Computed values

post-perovskite CaRhO3 / HSE / magnetic moment per atom 0.20 Bohr magnetons per atom
Ta2W2S7Te (P1), neutral Ta vacancy (6-fold site), 24-atom cell / HSE06+D3(BJ) / average DOS within approximately ±0.4 eV of the Fermi level 0.284 states/eV per atom